DFT results

Meep, on r²SCAN+U predicts that quadruple perovskite AgCu3V4O12 has a wire-grid extinction ratio at 365 nm of 16.5 dB and a wire-grid transmittance at 365 nm of 69 %. Meep, on r²SCAN+U with the gap of HSE06 predicts that orthorhombic CaMoO3 has a wire-grid extinction ratio at 365 nm of 5.1 dB and a wire-grid transmittance at 365 nm of 86 %. Meep, on r²SCAN gives Mn3Fe in P4/mmm a wire-grid extinction ratio at 365 nm of 33.2 dB and a wire-grid transmittance at 365 nm of 68 %. Meep, on r²SCAN with the gap of HSE06 predicts that CuBS2 in I-42d has a wire-grid extinction ratio at 365 nm of 1.2 dB and a wire-grid transmittance at 365 nm of 95 %. Meep, on r²SCAN gives La3ZnO in Cmcm a wire-grid extinction ratio at 365 nm of 12.7 dB and a wire-grid transmittance at 365 nm of 57 %. Meep, on r²SCAN predicts that Er5Ir2O12 in C2/m has a wire-grid extinction ratio at 365 nm of 3.5 dB and a wire-grid transmittance at 365 nm of 85 %. Meep, on r²SCAN+rVV10 gives NaSrHg in I4/mmm a wire-grid extinction ratio at 365 nm of 5.8 dB and a wire-grid transmittance at 365 nm of 49 %. Meep, on r²SCAN+D4 with the gap of HSE06 gives rhombohedral diantimony tritelluride in R-3m a wire-grid extinction ratio at 365 nm of 30.8 dB and a wire-grid transmittance at 365 nm of 80 %. Meep, on r²SCAN gives Fe6CoAl in R-3m a wire-grid extinction ratio at 365 nm of 31.0 dB and a wire-grid transmittance at 365 nm of 66 %. Meep, on r²SCAN predicts that CaIr2Zn9 in I41/amd has a wire-grid extinction ratio at 365 nm of 26.0 dB and a wire-grid transmittance at 365 nm of 68 %. Meep, on r²SCAN with the gap of HSE06 gives MnV2TeO7 in P-1 a wire-grid extinction ratio at 365 nm of 7.2 dB and a wire-grid transmittance at 365 nm of 81 %. Meep, on r²SCAN+U with the gap of HSE06 predicts that Nd4NiMn3O12 in P-1 has a wire-grid extinction ratio at 365 nm of 4.2 dB and a wire-grid transmittance at 365 nm of 84 %. Meep, on r²SCAN gives face-centered cubic zinc metal a wire-grid extinction ratio at 365 nm of 29.5 dB and a wire-grid transmittance at 365 nm of 79 %. Meep, on r²SCAN+rVV10 gives Mn5Co3 in Cmmm a wire-grid extinction ratio at 365 nm of 36.2 dB and a wire-grid transmittance at 365 nm of 66 %. Meep, on r²SCAN+U with the gap of HSE06 predicts that LiV2O5 in Pmn21 has a wire-grid extinction ratio at 365 nm of 0.4 dB and a wire-grid transmittance at 365 nm of 95 %. Meep, on r²SCAN+rVV10 predicts that La3Te2S in P-3m1 has a wire-grid extinction ratio at 365 nm of 8.6 dB and a wire-grid transmittance at 365 nm of 78 %. Meep, on r²SCAN with the gap of HSE06 predicts that NaCu2O2 in Pnma has a wire-grid extinction ratio at 365 nm of 5.9 dB and a wire-grid transmittance at 365 nm of 84 %. Meep, on r²SCAN gives Tb3Ir3Ga8 in Immm a wire-grid extinction ratio at 365 nm of 34.4 dB and a wire-grid transmittance at 365 nm of 65 %. Meep, on r²SCAN gives Ti4CrTe2 in I4/mcm (gap: HSE06, wavelength: 365, period: 100, width: 30, height: 150) a wire-grid extinction ratio at 365 nm of 32.7 dB and a wire-grid transmittance at 365 nm of 65 %. Meep, on r²SCAN with the gap of HSE06 gives LiNb2O5 in Cc a wire-grid extinction ratio at 365 nm of 0.4 dB and a wire-grid transmittance at 365 nm of 94 %. Meep, on r²SCAN predicts that NaMg9Al3 in C2/m has a wire-grid extinction ratio at 365 nm of 22.5 dB and a wire-grid transmittance at 365 nm of 80 %. Meep, on r²SCAN gives Nd6IrO12 in R-3 (gap: own, wavelength: 365, period: 100, width: 30, height: 150) a wire-grid extinction ratio at 365 nm of 1.0 dB and a wire-grid transmittance at 365 nm of 92 %. Meep, on r²SCAN+U with the gap of HSE06 predicts that V5O12 in P21/c has a wire-grid extinction ratio at 365 nm of 2.1 dB and a wire-grid transmittance at 365 nm of 93 %. Meep, on r²SCAN+U gives Na2CuFeO4 in P2/m (gap: HSE06, wavelength: 365, period: 100, width: 30, height: 150) a wire-grid extinction ratio at 365 nm of 11.6 dB and a wire-grid transmittance at 365 nm of 71 %.